Cd4ZnO5 in R3m, (11-20) surface, 7.0 Å film / GAM / electron affinity (EA): 4.8 eV
triclinic K3BiO4 (100) in #2, film 12.1 angstroms in thickness / HSE06 / electron affinity (EA): 2.6 eV
CdO, (10-10) surface slab, approximately 13 Å thick, with S on the outermost O sites / HSEsol / electron affinity (EA): 5.9 eV
InAlTe3 in P21/c, (100) surface, 12.4 Å film / PBEsol / electron affinity (EA): 4.5 eV